Calculated properties

compound  symmetry  system  theory  remark  result
amorphous multicomponent oxide with In, Ga and Zn cations in a mole ratio of 1:3:6  -  O atom (bonded to 1 In and 3 Zn; 3.10 Å from the defect) at an O vacancy holding two H (charge +2; as one H on metal and a hydroxyl; the missing O was bonded to 4 Zn; nearest metals Zn at 1.8 Å, Zn at 2.1 Å, Zn at 2.7 Å, Zn at 2.9 Å and Ga at 3.5 Å)  HSE06 on r2SCAN geometries  such values missed their lab check; a learned potential made the glass  ¹⁷O quadrupole coupling C_Q (eQV_zz/h) -1.83 MHz
Nb₂N  No. 162  vacancy-assisted Sc migration, on the Nb sublattice, in a pair with one Nb vacancy  r²SCAN  -  Q_Bader(Sc), lowest-energy state 1.50 e; μ(Sc) in the lowest-energy state 0 Bohr magnetons; ΔV_rel (ground state) -2.5 Å^3; shortest Sc-N distance in the lowest-energy state 2.19 Å
clean ZrN(100) surface  -  ordered monolayer of the carboxylic acid C19H38O2 (R-COOH → RCOO* + ½ H2, R = octadecyl)  BEEF-vdW on rev-vdW-DF2 geometries  this kind of calculation missed its lab check  most favourable monolayer density in terms of energy per molecule (of 3.18, 3.82 and 4.77) 3.82 molecules/nm²
the reaction CH2NC(CH3)NCH* → CHNC(CH3)NCH* + H* on RuAl(110)  -  -  non-spin-polarized r2SCAN+rVV10//rev-vdW-DF2  the same calculation in rev-vdW-DF2 missed its lab check; these minima needn't be the lowest  E_a,fwd (from the adjacent pre-TS minimum) 0.129 eV; barrier of the reverse reaction from the nearest minimum on the product side of the transition state 0.657 eV
MFM capacitor at V = 0 (film: Pca21 Hf₀.₅Zr₀.₅O₂ (001), both electrodes: W (110))  -  8 cation planes, ordered alloy, bcc W in-plane strained to the film, abrupt interfaces and one domain, polarization from a cubic fluorite reference pointing toward the top interface, single H atom inserted between cation planes 2 and 3 from the bottom, one per 79 Å², neutral  r2SCAN+rVV10  not checked against measurements  formation energy of the added H, relative to H₂ at 0 K, uncorrected 1.12 eV; net electrons gained by the bottom electrode's host atoms from the defect (QTAIM) 0.17; net electrons gained by the top electrode's host atoms from the defect (QTAIM) 0.05; Bader charge of the added H 0.59 e
amorphous multicomponent oxide with In, Ga and Zn cations in a mole ratio of 10:1:1  -  O atom (neighbours In at 2.08 Å (which has 5 O), In at 2.18 Å (5 O), In at 2.25 Å (4 O), In at 2.37 Å (5 O); 2.96 Å from the defect) at an O vacancy holding one H (charge +1; as H on metal; the missing O was bonded to 2 In and 1 Ga; nearest metals In at 1.8 Å, In at 2.2 Å, Ga at 2.8 Å, In at 3.2 Å and In at 3.6 Å)  r²SCAN  such values missed their lab check; a learned potential made the glass  ¹⁷O quadrupole coupling C_Q (eQV_zz/h) 2.10 MHz; η (EFG) 0.44
extra O atom at an interstitial site near the amorphous Al₂O₃/amorphous InGaZnO₄ interface  -  1.5 Å into the amorphous InGaZnO4 from interface 2, bonded to 1 Al + 1 O at charge 0, bonded to 1 Al + 2 In at charge -2, Fermi level at the VBM of amorphous InGaZnO4, against O2 molecules  HSE  one site in one model; includes a wider rearrangement of the stack; not converged with the cell's size; not checked against measurements  E^f (q = -2) 4.15 eV
monoclinic HfO₂  -  Sn-W pair (Sn_Hf–W_Hf), charge +1, spin 1/2, about C1 symmetry, nucleus: Hf with 7 O at 2.03 to 2.23 Å, 3.43 Å from the atom with the most spin  DD-PBE0 on HSE06 geometries  -  Voronoi atomic spin population ρ 0.006 electrons
amorphous In-Zn oxide (In:Zn = 1:3)  -  Zn atom (bonded to 4 O; 3.73 Å from the defect) at interstitial H (charge -1; as H on metal; nearest metals Zn at 1.6 Å, Zn at 1.7 Å, In at 3.0 Å, Zn at 3.0 Å and In at 3.1 Å)  LAK on r2SCAN geometries  such values missed their lab check; a learned potential made the glass; the structure isn't a minimum in HSE06; usually not the lowest form at this charge  electric quadrupole interaction constant C_Q(⁶⁷Zn) 23.1 MHz
gas-phase dissociation P(NEt2)2(OH) → P(NEt2)(OH) + NEt2  -  -  B2GP-PLYP-D3(BJ)//ωB97X-D3(BJ)  not checked against measurements  energy required to break the bond at T = 0 K 3.00 eV
wurtzite AlN  P63mc  Ga on Al's site next to a vacancy of N, net spin 0 μB at charge +1 and 1 μB at charge 0  HSE  such barriers missed their lab check, and real ones can be far lower  ΔE_b for e⁻ capture (Marcus), initial charge state +1 0.13 eV
(101) surface of α-cristobalite SiO₂ with a single-silanol density of 4.9 nm⁻²  -  surface O atom (bonded to H and Si, and to Cu of the adsorbate; level with the adsorbate-free surface's top heavy atom) beside the adsorbed product of the step O-H* + Cu(dmap)2 → O-Cu(dmap)* + Hdmap (dmap = 1-dimethylamino-2-propoxo), surface coverage 0.61 nm⁻²  PBEsol ΔSCF on r2SCAN+rVV10 geometries  its lab check passed, but had no case like this; the product may have lower forms  O 1s binding energy (referenced to the vacuum level of the adsorbate-free surface, calibrated to one measured line) 538.79 eV; O 1s chemical shift referenced to the substrate's own O 1s line 0.84 eV